Formula; Symmetry; Functional; Energy relative to the composition-weighted average of InO and AlO in their I4/mmm forms [meV/atom]
AlInO2; I4mm; OFR2; -29.31